DFT results

Q: What does RPBE//rev-vdW-DF2 give for the surface reaction CH<sub>3</sub>CH<sub>2</sub>I_ads → CH<sub>3</sub>CHI_ads + H_ads on Mo(110) with 2.7 × 10¹⁴ cm⁻² of preadsorbed CH<sub>2</sub>CHCH<sub>2</sub> (supercell area of 1.12 nm²) (remark: the barrier may be too high, as the path starts above the reactants' lowest state; the clean surface's value is doubtful; a reactant or product has no intact minimum; further bonds break past the saddle)?
A: The E<sub>TS</sub>(covered) − E<sub>TS</sub>(clean), both relative to the gas phase is 0.98 eV.

Task: estimate the RPBE//rev-vdW-DF2 result for the reaction Ni(CH2CHCH2)(Cp)* → Ni(cyclo[CCHCHCHCH])(CH2CHCH2)* + H* on Ni/Si-terminated NiSi(111) precovered with 5.2 Cl per nm² (supercell area of 1.16 nm²) (remark: the layer rearranges into a higher form than its reference, and a lower one may exist; the search may have missed a lower arrangement of the layer; it binds differently on the clean surface).
Answer: E<sub>TS</sub>(covered) − E<sub>TS</sub>(clean), both relative to the gas phase 1.31 eV

Task: estimate the RPBE//rev-vdW-DF2 result for the reaction Ni(CH2CHCH2)(Cp)* → Ni(cyclo[CCHCHCHCH])(CH2CHCH2)* + H* on Al/Ni-terminated NiAl(110) precovered with 3.0 (Cp) per nm² (supercell area of 1.64 nm²) (remark: the clean surface's cell may differ in width).
Answer: E<sub>TS</sub>(covered) − E<sub>TS</sub>(clean), both relative to the gas phase 1.44 eV

Task: estimate the rev-vdW-DF2 result for SiCl<sub>4</sub>(a) → SiCl<sub>3</sub>(a) + Cl(a) on Si-terminated Mo<sub>3</sub>Si(110) predosed to a coverage of 11.8 N atoms/nm² (supercell area of 1.35 nm²) (remark: this method missed its lab check on clean surfaces' barriers; the layer has a lower arrangement that the search missed; the surface itself rearranges; counts from the reactant's rearranged layer; may include a further rebuilding of the surface; the clean surface's value is doubtful).
Answer: E<sub>TS</sub>(covered) − E<sub>TS</sub>(clean), both relative to the gas phase 0.07 eV

Q: What does RPBE//rev-vdW-DF2 give for CH<sub>2</sub>CHCH<sub>2</sub>* dissociation to CH<sub>2</sub>CHCH* + H* on the (100) face of Ni-terminated δ-Ni<sub>2</sub>Si, axes chosen so that b < a < c, carrying 11.5 Si per nm² (supercell area of 1.05 nm²) (remark: the barrier may be too high, as the path starts above the reactants' lowest state; the surface itself rearranges)?
A: The E<sub>TS</sub>(covered) − E<sub>TS</sub>(clean), both relative to the gas phase is -0.12 eV.

Task: estimate the rev-vdW-DF2 result for the reaction IrCp(CO)2* → IrCp(CO)* + CO* on Ir(111) precovered with 5.6 CO per nm² (supercell area of 1.61 nm²) (remark: this method missed its lab check on clean surfaces' barriers; it binds differently on the clean surface).
Answer: E<sub>TS</sub>(covered) − E<sub>TS</sub>(clean), both relative to the gas phase 0.95 eV

Q: What does optB88-vdW//rev-vdW-DF2 give for the reaction Rh(cod)(Cp)* → Rh(Cp)* + cod* on Rh(111) precovered with 10.2 H per nm² (1.57 nm² cell, cod: 1,5-cyclooctadiene) (remark: the same calculation in rev-vdW-DF2 missed its lab check on clean surfaces' barriers; DFT didn't follow the whole path; the clean surface's value is doubtful)?
A: The E<sub>TS</sub>(covered) − E<sub>TS</sub>(clean), both relative to the gas phase is 0.08 eV.

Task: estimate the r2SCAN+rVV10//rev-vdW-DF2 result for the reaction MoH2Cp2* → MoHCp2* + H* on Si-terminated tetragonal MoSi2(112) precovered with 7.3 H per nm² (supercell area of 1.65 nm²) (remark: the same calculation in rev-vdW-DF2 missed its lab check on clean surfaces' barriers; the surface itself rearranges; the clean surface was searched harder than the layer; the clean surface's value is doubtful).
Answer: E<sub>TS</sub>(covered) − E<sub>TS</sub>(clean), both relative to the gas phase 0.20 eV

Task: estimate the optB88-vdW//rev-vdW-DF2 result for SiH<sub>3</sub>Cl* → SiH<sub>2</sub>Cl* + H* on Si-precovered Co/Si-terminated CoSi(100) (13.7 Si/nm²) (supercell area of 1.17 nm²) (remark: the same calculation in rev-vdW-DF2 missed its lab check on clean surfaces' barriers; it binds differently on the clean surface).
Answer: E<sub>TS</sub>(covered) − E<sub>TS</sub>(clean), both relative to the gas phase 1.34 eV

Q: What does RPBE//rev-vdW-DF2 give for the reaction Ru(EtCp)(dmpd)* → Ru(dmpd)* + (EtCp)* on Ru(0001) precovered with 7.5 NH per nm² (1.59 nm² cell, dmpd: 2,4-dimethylpentadienyl) (remark: the layer has a lower arrangement that the search missed; DFT didn't follow the whole path; it binds differently on the clean surface; the clean surface's value is doubtful)?
A: The E<sub>TS</sub>(covered) − E<sub>TS</sub>(clean), both relative to the gas phase is 1.39 eV.

Q: What does RPBE//rev-vdW-DF2 give for the reaction WCl<sub>6</sub>* → WCl<sub>5</sub>* + Cl* on Si-terminated tetragonal WSi<sub>2</sub>(112) precovered with 4.8 CH<sub>3</sub> per nm² (supercell area of 1.24 nm²) (remark: the barrier may be too high, as the path starts above the reactants' lowest state; the layer rearranges into a higher form than its reference, and a lower one may exist; it binds differently on the clean surface)?
A: The E<sub>TS</sub>(covered) − E<sub>TS</sub>(clean), both relative to the gas phase is 2.17 eV.

Q: What does rev-vdW-DF2 give for NbF<sub>5</sub>(a) → NbF<sub>4</sub>(a) + F(a) on Si-terminated NbSi<sub>2</sub>(10-12) predosed to a coverage of 9.8 H atoms/nm² (supercell area of 1.53 nm²) (remark: this method missed its lab check on clean surfaces' barriers; the layer rearranges into a higher form than its reference, and a lower one may exist; it binds differently on the clean surface)?
A: The E<sub>TS</sub>(covered) − E<sub>TS</sub>(clean), both relative to the gas phase is 0.59 eV.

Q: What does r2SCAN+rVV10//rev-vdW-DF2 give for SiCl<sub>4</sub>(a) → SiCl<sub>3</sub>(a) + Cl(a) on Si-terminated CoSi<sub>2</sub>(111) predosed to a coverage of 5.4 Co atoms/nm² (supercell area of 1.12 nm²) (remark: the same calculation in rev-vdW-DF2 missed its lab check on clean surfaces' barriers; may include the slab's own magnetism; the program warned about an electronic state; the saddle is mainly another motion than the bond's breaking; it binds differently on the clean surface)?
A: The E<sub>TS</sub>(covered) − E<sub>TS</sub>(clean), both relative to the gas phase is -1.38 eV.

Task: estimate the r2SCAN+rVV10//rev-vdW-DF2 result for the reaction Sc(Me-amd)Cp2* → ScCp2* + Me-amd* on Al/Sc-terminated Al3Sc(111) precovered with 2.5 CH3CH(CH2)CH3 per nm² (2.03 nm² cell, Me-amd: N,N'-dimethylacetamidinate) (remark: the same calculation in rev-vdW-DF2 missed its lab check on clean surfaces' barriers; the barrier may be far too high, as the path may not begin at the reactant's lowest pose; the clean surface's value is doubtful; it binds differently on the clean surface).
Answer: E<sub>TS</sub>(covered) − E<sub>TS</sub>(clean), both relative to the gas phase 2.03 eV

Task: estimate the rev-vdW-DF2 result for SiH<sub>3</sub>N(CH<sub>3</sub>)<sub>2</sub>(a) → SiH<sub>2</sub>N(CH<sub>3</sub>)<sub>2</sub>(a) + H(a) on Si-terminated TaSi<sub>2</sub>(10-12) predosed to a coverage of 6.5 I atoms/nm² (supercell area of 1.53 nm²) (remark: this method missed its lab check on clean surfaces' barriers; the surface itself rearranges; the search may have missed a lower arrangement of the layer; it binds differently on the clean surface).
Answer: E<sub>TS</sub>(covered) − E<sub>TS</sub>(clean), both relative to the gas phase 2.84 eV

Q: What does RPBE//rev-vdW-DF2 give for the reaction SiH<sub>2</sub>I<sub>2</sub>* → SiH<sub>2</sub>I* + I* on Si-terminated PtSi(011) (axes b < a < c) precovered with 15.8 Si per nm² (supercell area of 1.58 nm²) (remark: the search may have missed a lower arrangement of the layer; it binds differently on the clean surface)?
A: The E<sub>TS</sub>(covered) − E<sub>TS</sub>(clean), both relative to the gas phase is 0.19 eV.